{"formula": "SnGe7SeTe7", "sg": "P1", "case": "neutral Se-on-Te antisite (site 6 of 7), 32-atom cell", "xc": "DFT-PBEsol", "mean outward relaxation of the nearest neighbours around the defect [Å]": -0.076, "maximum atomic displacement in the host lattice [Å]": 0.135}
{"formula": "intermetallic Pt5NiCu6", "sg": "#71", "case": "neutral vacancy on the copper sublattice (V_Cu) (next to 4 Cu, 1 Ni and 7 Pt), supercell size: 36 atoms", "xc": "DFT-r2SCAN", "mean outward relaxation of the nearest neighbours around the defect [Å]": -0.029, "maximum atomic displacement in the host lattice [Å]": 0.061}
{"formula": "intermetallic Mn5Fe7Pd2Ni2", "sg": "#6", "case": "neutral vacancy on the nickel sublattice (V_Ni) (next to 8 Fe and 4 Mn), supercell size: 32 atoms", "xc": "DFT-PBEsol", "remark": "doubtful", "mean outward relaxation of the nearest neighbours around the defect [Å]": -0.033, "maximum atomic displacement in the host lattice [Å]": 0.147}
{"formula": "YIn3Te4", "sg": "R-3m", "case": "neutral Te vacancy (next to 3 In and 3 Y), 32-atom cell", "xc": "DFT-r2SCAN", "mean outward relaxation of the nearest neighbours around the defect [Å]": -0.242, "maximum atomic displacement in the host lattice [Å]": 1.635}
{"formula": "intermetallic TaW5Mo2", "sg": "#139", "case": "neutral vacancy on the molybdenum sublattice (V_Mo), supercell size: 32 atoms", "xc": "DFT-r2SCAN", "mean outward relaxation of the nearest neighbours around the defect [Å]": -0.021, "maximum atomic displacement in the host lattice [Å]": 0.027}
{"formula": "magnesium scandium hafnium nitride MgSc2HfN4", "sg": "#10", "case": "neutral vacancy on the magnesium sublattice (V_Mg), supercell size: 32 atoms", "xc": "DFT-r2SCAN", "mean outward relaxation of the nearest neighbours around the defect [Å]": 0.098, "maximum atomic displacement in the host lattice [Å]": 0.113}
{"formula": "Pb6SnS7", "sg": "Immm", "case": "neutral Sn-on-Pb antisite (site 3 of 3), 28-atom cell", "xc": "DFT-r2SCAN", "mean outward relaxation of the nearest neighbours around the defect [Å]": -0.043, "maximum atomic displacement in the host lattice [Å]": 0.057}
{"formula": "intermetallic Sc2CoGa", "sg": "#123", "case": "neutral antisite scandium on the cobalt sublattice (Sc_Co), supercell size: 32 atoms", "xc": "DFT-r2SCAN", "mean outward relaxation of the nearest neighbours around the defect [Å]": 0.157, "maximum atomic displacement in the host lattice [Å]": 0.159}
{"formula": "Al4NPAs2", "sg": "Pmm2", "case": "neutral As vacancy, 32-atom cell", "xc": "DFT-r2SCAN", "mean outward relaxation of the nearest neighbours around the defect [Å]": -0.210, "maximum atomic displacement in the host lattice [Å]": 0.373}
{"formula": "calcium palladium indium antimonide Ca2Pd4InSb3", "sg": "#115", "case": "neutral antisite indium on the antimony sublattice (In_Sb) (4-fold site), supercell size: 30 atoms", "xc": "DFT-r2SCAN", "mean outward relaxation of the nearest neighbours around the defect [Å]": 0.037, "maximum atomic displacement in the host lattice [Å]": 0.050}
{"formula": "hafnium iron platinum antimonide Hf2FePtSb2", "sg": "#122", "case": "neutral antisite hafnium on the iron sublattice (Hf_Fe), supercell size: 24 atoms", "xc": "DFT-r2SCAN", "mean outward relaxation of the nearest neighbours around the defect [Å]": 0.134, "maximum atomic displacement in the host lattice [Å]": 0.166}
{"formula": "zinc germanium nitride", "sg": "#160", "case": "neutral antisite germanium on the zinc sublattice (Ge_Zn), supercell size: 28 atoms", "xc": "DFT-r2SCAN", "mean outward relaxation of the nearest neighbours around the defect [Å]": -0.104, "maximum atomic displacement in the host lattice [Å]": 0.107}
{"formula": "intermetallic Sr2Pd4Zn3Al", "sg": "#115", "case": "neutral vacancy on the palladium sublattice (V_Pd) (site 1 of 3), supercell size: 30 atoms", "xc": "DFT-r2SCAN", "mean outward relaxation of the nearest neighbours around the defect [Å]": -0.100, "maximum atomic displacement in the host lattice [Å]": 0.144}
{"formula": "intermetallic Ca5Mg", "sg": "#189", "case": "neutral vacancy on the calcium sublattice (V_Ca) (next to 9 Ca and 3 Mg), supercell size: 36 atoms", "xc": "DFT-r2SCAN", "mean outward relaxation of the nearest neighbours around the defect [Å]": -0.032, "maximum atomic displacement in the host lattice [Å]": 0.273}
{"formula": "B2 Fe2 N3 Y3", "sg": "#139", "case": "neutral vacancy on the iron sublattice (V_Fe), supercell size: 50 atoms", "xc": "DFT-r2SCAN", "mean outward relaxation of the nearest neighbours around the defect [Å]": 0.109, "maximum atomic displacement in the host lattice [Å]": 0.131}
{"formula": "Ge1 In2 Mn1 O6", "sg": "#146", "case": "neutral vacancy on the indium sublattice (V_In) (site 2 of 2), supercell size: 40 atoms", "xc": "DFT-r2SCAN", "mean outward relaxation of the nearest neighbours around the defect [Å]": 0.143, "maximum atomic displacement in the host lattice [Å]": 0.332}